LaO4Sr (space group Cm, #8); PBEsol (remark: doubtful: the average over energy may be far from the value at the Fermi level itself, and can even change the other way); average DOS within approximately ±0.2 eV of the Fermi level 1.115 states/eV per atom
AlDyO3 (space group R-3c, #167); PBEsol; ρ 7.828 g/cm3; average nearest-neighbor distance ⟨dNN⟩ 1.958 Å; a-axis length 5.259 Å; avg. NN distance at the Dy site (3 neighbors) 2.250 Å [measured: AlDyO3 (perovskite, Pnma): density = 7.702 g/cm³ (from unit-cell volume)]
GePd (space group P2_13, #198), 15 GPa; optB88-vdW; average DOS within approximately ±0.2 eV of the Fermi level 0.306 states/eV per atom
GdNaSe2 (space group R-3m, #166), (0001) in-plane biaxial strain of -2.4%; PBEsol; a-axis length 4.032 Å; lattice parameter c 21.03 Å; ρ 5.689 g/cm3; average nearest-neighbor distance ⟨dNN⟩ 2.881 Å; shortest center-to-vertex distance in the Na coordination polyhedron 2.983 Å; distance from sodium to the furthest atom in its first coordination sphere 2.983 Å [measured: unstrained GdNaSe2 (NaFeO2 type, R-3m): a = 4.166, c = 20.82 Å]